When a C atom (bonded to O and Co; one of 2 alike) of intact adsorbed dicobalt hexacarbonyl tert-butylacetylene on Ir(111) (clean surface) (0.63 nm⁻² coverage) is calculated with r2SCAN+rVV10 (remark: partly dissociated, with a bond stretched by over 18%; at best metastable, as a reacted form is lower), the bonded C–O distance is 1.14 Å, the bonded C–Co distance is 1.74 Å and the Δz above the uppermost heavy atom of the adsorbate-free surface is 3.9 Å. We ran HSE06 at r2SCAN's lattice on the complex formed by Hf-site Sc and O-site C in monoclinic hafnia in No. 14 (C1-symmetric defect at the 3-fold O site, q = +1) (remark: the ground state's spin is unsure) and found that its d(C–O) at the defect is 1.307 Å. When a C atom (in C4O4W; bonded to O and W, and to 2 W of the surface) of the adsorbed product of the step W(CO)5* → W(CO)4* + CO* (earlier: W(CO)6 dissociates at its bond to CO) on W(110) (clean surface) (0.88 nm⁻² coverage) is calculated with r2SCAN+rVV10 (remark: the product may have lower forms), the bonded C–O distance is 1.40 Å, the bonded C–W distance is 2.10 Å, the smallest r(C–W) to a substrate atom is 2.14 Å, the maximum C–W bond distance to the substrate is 2.23 Å and the Δz above the uppermost heavy atom of the adsorbate-free surface is 1.6 Å.